DFT results

| Crystal | Space group | Theory | Mean electron mass [electron masses] |
|---|---|---|---|
| Ca2MnH6 | Fm-3m | DFT (r2SCAN) | 1.70 |
| Li4PaSe4 | C2/m | DFT (r2SCAN) | 8.60 |
| skippenite (Bi2TeSe2) | R-3m | HSE06 + SOC | 0.09 |
| C10H6CuN4NiS4 | P42/mmc | r2SCAN+rVV10 | 20.00 |